{"compound": "individual Hf atom on the (111) surface of Au", "method": "r2SCAN+rVV10", "remark": "the adatom is metastable, as it's lower once it enters or rearranges the surface", "adatom–Au bond length (shortest) at the most stable site [Å]": 2.52, "height above the topmost atom of the clean surface at the most stable adsorption site [Å]": 1.64, "Bader charge q in the most favorable site [e]": 1.60, "abs(m_s) of the adatom from Hirshfeld partitioning, lowest-energy adsorption site [μB]": 0.00}